Simulation summary

With HSE06 on r2SCAN geometries, we obtain for an In atom (bonded to 4 O; 3.44 Å from the defect) at an O vacancy holding two H (charge +2; as one H on metal and a hydroxyl; the missing O was bonded to 1 In, 1 Ga and 1 Zn; nearest metals Zn at 1.9 Å, In at 2.1 Å, Ga at 2.7 Å, Zn at 3.4 Å and Zn at 3.4 Å) in low-density a-InGaZnO4 model with ρ = 5.53 g·cm⁻³ (remark: such values missed their lab check, which had only other elements; a learned potential made the glass) a ¹¹⁵In quadrupolar coupling constant C_Q of 347 MHz.